First-principles data

compound  symmetry  system  method  remark  result
Ag  Fm-3m  interstitial C next to a vacancy of Ag  PBEsol + defect scattering theory  -  residual resistivity in the dilute limit 10.1 μΩ cm per at.%
the reaction SiHCl3* → SiHCl2* + Cl* on Si-terminated C54-TiSi2(111) precovered with 8.8 Si per nm²  -  1.36 nm² cell  RPBE//rev-vdW-DF2  the reactant is unbound in this method, so this means little  activation barrier from the adsorbed reactant 1.14 eV
wurtzite ZnO  P63mc  K on Zn's site, charge -1, no free-carrier scattering, 1e20 defects/cm³  r2SCAN + T-matrix and Boltzmann transport  this method missed its lab check on dopants that give free carriers; the defect's scattering is probably a little low; the longest shear waves are probably too slow  mean phonon-defect scattering rate (0.5 THz) 0.11 ns⁻¹; mean phonon-defect scattering rate (1 THz) 1.5 ns⁻¹
amorphous Si46N32C26H28 (SiCN:H, [H] = 21 at.%)  -  reaction Si-C + H2 → Si-H + H-C of one molecule with one Si-C bond, a single typical 1.9 Å bond between the attacked Si (bound to 3 N, 1 C) and the leaving C (bound to 1 H, 3 Si, angles to the bond 87°, 123°, 136°)  transition-state theory on r2SCAN+rVV10  not checked against measurements; the glass is a bond-switching model; other bonds change too; this glass's gap and easiest reactions may be those of defects; no tunnelling or back reaction  log10 of the rate constant in s⁻¹ (once the molecule is beside the bond, 400 °C) -9.3; log10 of the rate per bond in s⁻¹ (in equilibrium with the gas at 1 bar, 400 °C) -16.1; log10 of the rate constant in s⁻¹ (once the molecule is beside the bond, 900 °C) -0.5; log10 of the rate per bond in s⁻¹ (in equilibrium with the gas at 1 bar, 900 °C) -6.5
Mn occupying an Al site at the coincidence-site-lattice Σ9 (221)[1-10] symmetric tilt boundary in CsCl-type NiAl  -  A = 0.74 nm² per solute  RPBE  not checked against measurements  segregation energy from a substitutional site in bulk NiAl (negative if bound) (most stable site) -0.13 eV
HfO4Zr  Pc  V_O–Sc_Hf, at an O site coordinated by 2 Hf and 2 Zr (mean distance 2.19 Å), magnetic moment 1 μB in charge state 0 and 0 μB in charge state -1, metastable configuration in charge state 0  hybrid DFT (HSE06)  such energies were too low in their lab check  vertical emission energy if radiative (electron capture at charge 0) 0.63 eV; vertical photoionization energy (electron release from charge -1) 2.47 eV
hexagonal GeO2  -  B_Ge center, μ_tot(q = +1) = 2 μB, μ_tot(q = 0) = 1 μB, q = 0 in a metastable atomic configuration  hybrid DFT (HSE06)  the same atoms are lower as another defect  mass-weighted displacement ΔQ between the charge states (+1/0) 3.31 amu^½ Å; largest displacement of an atom between the charge states (+1/0) 0.36 Å
dissociation of WO2* into WO* and O* on the Si-terminated (112) surface of tetragonal WSi2 precovered with 12.1 O atoms/nm²  -  slab area 1.24 × 10⁻¹⁴ cm² per cell  harmonic transition-state theory on RPBE//rev-vdW-DF2  the surface itself rearranges; the layer rearranges into a higher form than its reference, and a lower one may exist; may include a further rebuilding of the surface; no saddle, and the path may rise further  log10 of the backward rate constant in s⁻¹ (300 °C, per site at unit coverages) 6.8
ferroelectric o-phase (Pca21) Hf0.5Zr0.5O2 (001) layer between two grounded Mo (110) contacts  -  8 cation planes thick, ordered alloy, bcc Mo strained to fit the film, single domain, polarization counted from cubic fluorite, with In in place of all the outermost cations and 1/2 O removed for each outermost cation at its top interface, polarized toward the top interface, planes counted from the interface that the polarization points away from  r2SCAN+rVV10  not checked against measurements; an interface reacted  out-of-plane polar cation-anion offset in cation plane 2 0.30 Å; out-of-plane polar cation-anion offset in cation plane 3 0.31 Å; out-of-plane polar cation-anion offset in cation plane 4 0.31 Å; out-of-plane polar cation-anion offset in cation plane 5 0.32 Å; out-of-plane polar cation-anion offset in cation plane 6 0.31 Å; out-of-plane polar cation-anion offset in cation plane 7 0.31 Å
B diffusion along the coherent interface of W(001) with TiN(001)  -  1:1 coincidence cell, rotation angle 0°, TiN strained by 5.9% and 5.9%  RPBE  the same calculation in r2SCAN missed its lab check; an idealized interface  segregation energy from its most stable site in bulk W (negative if bound) -1.43 eV
NiCl2(10-14) carrying one additional NiCl2 formula unit  -  reaction Ni* + 2 Cl* + H2(g) → NiHCl(g) + HCl(g) at the added Ni atom (originally bonded to 4 Cl), periodic surface cell, 1.44 nm² in area  rev-vdW-DF2//r2SCAN+rVV10  r2SCAN+rVV10 missed its lab check on which materials etch  overall reaction energy per atom removed 2.67 eV
corundum (Al2O3)  -  Ca_Al–Ca_Al, q = -1, S = 1/2, approximately C1 symmetry  hybrid DFT (HSE06)  -  net spin on all the Al atoms -0.01 electrons; net spin on all the Ca atoms 0.01 electrons; net spin on all the O atoms 1.00 electrons
the gas-phase ligand exchange Rh(C2H5)2Cl + Zn(C2H5)2 → Rh(C2H5)3 + Zn(C2H5)Cl  -  -  transition-state theory with Eckart tunneling on ωB97M-V//ωB97X-D3(BJ)  not checked against measurements; overstated, as the saddle lies below the reactants  log10 of the rate constant in cm³ molecule⁻¹ s⁻¹ (100 °C, high-pressure limit) -9.7; log10 of the rate constant in cm³ molecule⁻¹ s⁻¹ (200 °C, high-pressure limit) -10.7; log10 of the rate constant in cm³ molecule⁻¹ s⁻¹ (300 °C, high-pressure limit) -11.7; log10 of the rate constant in cm³ molecule⁻¹ s⁻¹ (400 °C, high-pressure limit) -12.5
α-cristobalite SiO2(101) with 4.9 single silanols per nm²  -  band of the antisymmetric Si-O stretch of O bonded to two Si (one mode per cell) at the reacting site after the step O-H* + SiMe3(NMe2) → O-SiMe3* + HNMe2, 1.6 nm² cell  HSE06-D3(BJ)  the product may have lower forms  mean length of the stretching bonds 1.620 Å
a-InGaZnO (In:Ga:Zn = 1:3:2)  -  O atom (neighbours Ga at 1.85 Å (which has 4 O), Zn at 1.93 Å (4 O), In at 2.12 Å (4 O); 2.63 Å from the defect) at an O vacancy (charge +2; the missing O was bonded to 2 Ga; nearest metals Ga at 1.6 Å, Ga at 2.7 Å, Zn at 2.8 Å, Ga at 3.1 Å and In at 3.5 Å), 1 eV broadening applied, energy calibrant: measured ZnO peak  r2SCAN with half a core hole  such values missed their lab check; a learned potential made the glass; includes a lasting rearrangement of the glass  onset of the O K-edge absorption (where the cross-section reaches 0.25 Mb) 531.81 eV; centroid of the O K-edge absorption (over 528 to 548 eV) 538.69 eV; peak energy of the O K-edge absorption (1st of 3 peaks) 534.0 eV; peak energy of the O K-edge absorption (2nd of 3 peaks) 536.6 eV; peak energy of the O K-edge absorption (3rd of 3 peaks) 542.0 eV
tetragonal BaO3Ti  -  Ag_Ti center  r2SCAN with HSE06 band edges  the perfect host is probably unstable at 0 K  zero phonon line (hole capture at charge -3) 1.97 eV; relaxation energy (hole capture at charge -3) 0.77 eV; mean phonon energy (hole capture at charge -3) 76 meV; lower bound on the Huang Rhys factor (hole capture at charge -3) 10.2; classical barrier to nonradiative capture (hole capture at charge -3) 0.47 eV; emission width at 300 K (hole capture at charge -3) 0.60 eV
indium zinc oxide (amorphous, 1 In per 3 Zn)  -  O atom (bonded to 1 In and 3 Zn; 3.17 Å from the defect) at an O vacancy holding one H (charge -1; as H on metal; the missing O was bonded to 2 In and 2 Zn; nearest metals Zn at 1.9 Å, In at 1.9 Å, Zn at 2.1 Å, In at 2.4 Å and Zn at 2.7 Å)  LAK on r2SCAN geometries  such values missed their lab check; a learned potential made the glass; it may ionize in a larger cell; metals trap two of the electrons, and in HSE06 such forms are almost never as stable as charge +1  quadrupole coupling C_Q of ¹⁷O 1.23 MHz
MoO2F2(ads) → MoOF2(ads) + O(ads) on Mo(110) at a Zn precoverage of 14.3 nm⁻²  -  slab area 1.12 × 10⁻¹⁴ cm² per cell  RPBE//rev-vdW-DF2  the barrier may be too high, as the path starts above the reactants' lowest state  activation barrier from the adsorbed reactant 1.37 eV; energy of the transition state relative to the gas-phase reactant 1.41 eV
indium zinc oxide (amorphous, 5 In per 1 Zn)  -  O atom (neighbours In at 2.12 Å (which has 5 O), In at 2.19 Å (4 O), In at 2.33 Å (5 O), Zn at 2.37 Å (4 O); 2.43 Å from the defect) at an O vacancy (charge +2; the missing O was bonded to 3 In; nearest metals In at 2.3 Å, In at 2.5 Å, In at 2.8 Å, In at 3.2 Å and In at 3.2 Å)  r2SCAN with a full core hole  such values missed their lab check; a learned potential made the glass  shift of the onset of the O K-edge absorption (relative to the same atom without the defect) 0.26 eV; shift of the centroid of the O K-edge absorption (relative to the same atom without the defect) -0.43 eV
AlRu  Pm-3m  freestanding 4.01 nm (110) film, number of atomic layers: 19, T: 300 K, transport axis: [1-10]  RPBE on rescaled r2SCAN geometries  not checked against measurements; a slightly lower magnetic state may exist  ballistic conductance per width (Fermi level shifted by -0.2 eV) 53.8 G₀/nm; ballistic conductance per width (Fermi level shifted by -0.1 eV) 51.5 G₀/nm; ballistic conductance per width (Fermi level shifted by +0.1 eV) 44.9 G₀/nm; ballistic conductance per width (Fermi level shifted by +0.2 eV) 37.6 G₀/nm
clean Co(0001) surface  -  C atom (in CO; bonded to O, and to 3 Co of the surface; one of 2 alike) of the adsorbed product of the step W(CO)5* → W(CO)4* + CO* (earlier: W(CO)6 dissociates at its bond to CO), 1.19 nm⁻² coverage  r2SCAN ΔSCF on r2SCAN+rVV10 geometries  its lab check passed, but had no case like this; the product may have lower forms  core-level C 1s binding energy (from the Fermi level, calibrated to one measured line) 285.33 eV
monoclinic O2Zr  P21/c  Y_Zr–Ta_Zr, charge +1, spin 1/2, about C1 symmetry, nucleus: O with 2 Zr at 2.17 to 2.19 Å and 1 Y at 2.36 Å, with the most spin  hybrid DFT (HSE06)  -  isotropic ¹⁷O hyperfine coupling a -43.1 MHz; axial ¹⁷O hyperfine coupling b (A∥ = a + 2b) -122 MHz; quadrupole coupling eQVzz/h of ¹⁷O -14.8 MHz; field-gradient asymmetry η 0.26; net spin on the atom (in its Voronoi cell) 0.830 electrons; net s spin on the atom (in its PAW sphere) 0.011 electrons
a-InGaZnO (In:Ga:Zn = 2:3:1)  -  O atom (bonded to 1 In and 2 Ga; 3.45 Å from the defect) at an O vacancy (charge +2; the missing O was bonded to 1 In and 2 Ga; nearest metals Ga at 2.0 Å, In at 2.0 Å, Ga at 3.0 Å, Ga at 3.1 Å and Ga at 3.5 Å)  DFT (r2SCAN)  not checked against measurements; a learned potential made the glass; without the cell's charged background, about 0.2 eV higher per unit of positive charge; with the core hole its sign may differ  initial-state O 1s binding-energy shift (relative to its element's mean in the defect-free film) 0.06 eV; initial-state O 1s binding-energy shift (relative to the same atom without the defect) 0.20 eV
amorphous In-Ga-Zn oxide (In:Ga:Zn = 3:2:1)  -  O atom (bonded to 1 In and 2 Zn; 3.24 Å from the defect) at an O vacancy (charge +2; the missing O was bonded to 1 In, 1 Ga and 2 Zn; nearest metals Ga at 2.3 Å, Zn at 2.3 Å, Zn at 2.5 Å, In at 2.6 Å and Zn at 3.1 Å)  DFT (r2SCAN)  such values missed their lab check; a learned potential made the glass  quadrupole coupling C_Q of ¹⁷O 6.84 MHz; field-gradient asymmetry η 0.54